First-principles data

Compound; Space group; System; Method; Remark; Result
zinc-blende SiGe; F-43m; vacancy of Ge next to a vacancy of Ge, an ordered alloy; HSE06; "v_Ge–v_Ge(0) can rearrange into a lower defect; v_Ge–v_Ge(-1) can rearrange into a lower defect"; "acceptor ionization energy (0/1−) 0.37 eV; Ec − ε(0/1−) 0.73 eV"
NaRbS; P4/nmm; Mg at the Na position, defect formation energy minimized over growth conditions; r²SCAN+rVV10 with HSE06 band edges; further charges may be stable; "energy of formation for net charge +1 with the electron chemical potential at the VBM -2.46 eV; energy of formation for net charge 0 with the electron chemical potential at the VBM 0.93 eV"
SnTeZr; P4/nmm; isolated Al solute atom; r2SCAN; it replaces Sn; "enthalpy of dissolution per solute atom at saturation -0.11 eV; change in volume on solute incorporation -8.6 Å³ per solute atom"
Ca2Al2Sn2O9; Pbcn; Sn vacancy; r²SCAN with HSE06 band edges; further charges may be stable; "number of unpaired electrons (q = +2) 0.00; number of unpaired electrons (q = +1) 1; number of unpaired electrons (q = 0) 0.00; number of unpaired electrons (q = -3) 1; number of unpaired electrons (q = -4) 0.00"
Al8Cu4Np (101); I4/mmm; terminated by Al over Al and Cu2Al2 and, on the other side, terminated by NpCu2Al2 over Al; r2SCAN; -; "surface energy γ̄ (mean of top and bottom surfaces) 1.42 J m⁻²; average of the principal surface stresses (mean of both faces, tension positive) 1.6 N/m"
rutile GeO2; -; interstitial Ca diffusion, q=+2; HSE06; -; migration energy along [0 0 1] 0.35 eV
CaSr2Zn; P4/mmm; neutral Ca vacancy, calcium chemical potential at its upper limit; r2SCAN; -; formation energy E_f 1.09 eV
Sr2CaO3; P-3m1; O vacancy, site 2d at 1/3 2/3 0.85; DD-RSH-CAM; further charges may be stable; "ε(2+/1+) − Ev 3.22 eV; Ec − ε(2+/1+) 3.27 eV; ε(1+/0) − Ev 4.89 eV; donor ionization energy (1+/0) 1.60 eV"